Computed values

r2SCAN ΔSCF on r2SCAN+rVV10 geometries run on bare (0001)-oriented β-Si₃N₄ surface, Si atom (in Cl3Si; bonded to 3 Cl, and to Si of the surface) of the adsorbed product of the step SiCl3* → SiCl2* + Cl* (earlier: Si2Cl6 dissociates at its bond to SiCl3; SiCl3 = trichlorosilyl), adsorption density 0.67 nm⁻² (remark: its lab check passed, but had no case like this; the surface is metastable, as it has a lower form; the product may have lower forms) finished: binding energy Eb of the silicon 2p3/2 level with respect to the vacuum level of the surface without adsorbates (calibrated to one measured line) = 107.57 eV, binding energy offset of the silicon 2p3/2 photoemission peak from the substrate's own peak = 0.76 eV, Si 2p3/2 XPS shift due to initial-state effects, measured from the substrate's own peak = 0.90 eV, final-state contribution to the Si 2p3/2 core-level shift relative to the substrate peak = -0.14 eV
r2SCAN ΔSCF on r2SCAN+rVV10 geometries run on Si(110), with one H on each top Si atom, surface Si atom (bonded to 3 Si, and to Si of the adsorbate; level with the adsorbate-free surface's top heavy atom) beside the adsorbed product of the step Si-H* + SiH3(NiPr2) → Si-SiH3* + HNiPr2, coverage 0.80 per nm² (remark: its lab check passed, but had no case like this; the product may have lower forms) finished: binding energy Eb of the silicon 2p3/2 level with respect to the vacuum level of the surface without adsorbates (calibrated to one measured line) = 103.97 eV, binding energy offset of the silicon 2p3/2 photoemission peak from the substrate's own peak = 0.08 eV, Si 2p3/2 XPS shift due to initial-state effects, measured from the substrate's own peak = -0.12 eV, final-state contribution to the Si 2p3/2 core-level shift relative to the substrate peak = 0.20 eV